DFT results

HSE gives a nearest-neighbor Ba$_\text{Hf}$–W$_\text{Hf}$ pair in baddeleyite-type HfO$_{2}$ (charge -1, spin 1/2, about C1 symmetry, nucleus: Ba with 8 O at 2.36 to 3.36 Å, part of the defect, 3.69 Å from the atom with the most spin) (remark: the isotropic part lacks core polarization) an isotropic ¹³⁷Ba hyperfine coupling a of -2.73 MHz and an anisotropic ¹³⁷Ba hyperfine parameter b (A∥ = a + 2b) of -0.85 MHz.